Calculated properties

According to DFT (LDA), ordered Sn0.5Si0.5O2 (P2_1/c, #14) has a me* of 0.30 m₀.